1. Sr-Ca-Y-Rh compound SrCa2YRh (space group P4/mmm): r²SCAN Re(ε) at 633 nm -3.4, dielectric loss factor ε″ at 633 nm wavelength 11
2. La-Mg-Pd-Pt compound La2Mg4PdPt (space group Amm2): r²SCAN Re(ε) at 633 nm -7.0, dielectric loss factor ε″ at 633 nm wavelength 22
3. ZrRuGa (space group P-62m): r²SCAN Re(ε) at 633 nm 5.8, dielectric loss factor ε″ at 633 nm wavelength 24
4. palladium tin boride (Pd4SnB) (space group Cmc21): r²SCAN Re(ε) at 633 nm -5.4, dielectric loss factor ε″ at 633 nm wavelength 15
5. Hf2Ti3N4 (space group P-3m1): r²SCAN Re(ε) at 633 nm -6.3, dielectric loss factor ε″ at 633 nm wavelength 12
6. CaRhIn4 (space group Pmma): r²SCAN Re(ε) at 633 nm -5.3, dielectric loss factor ε″ at 633 nm wavelength 35
7. yttrium magnesium silicide (Y4Mg7Si6) (space group C2/m): r²SCAN Re(ε) at 633 nm 6.7, dielectric loss factor ε″ at 633 nm wavelength 20
8. Pd6Au2Si (space group Amm2): r²SCAN Re(ε) at 633 nm -7.7, dielectric loss factor ε″ at 633 nm wavelength 19
9. pilsenite (Bi4Te3) (space group R-3m): r2SCAN+rVV10 Re(ε) at 633 nm 5.6, dielectric loss factor ε″ at 633 nm wavelength 56
10. CaPdSi3 (space group I4mm): r²SCAN Re(ε) at 633 nm 1.3, dielectric loss factor ε″ at 633 nm wavelength 12
11. Ti-Pd compound Ti2Pd5 (space group C2/c): r²SCAN Re(ε) at 633 nm 3.6, dielectric loss factor ε″ at 633 nm wavelength 26
12. Fe-Al-Sn compound Fe6AlSn (space group P4/mmm): r²SCAN Re(ε) at 633 nm -4.1, dielectric loss factor ε″ at 633 nm wavelength 16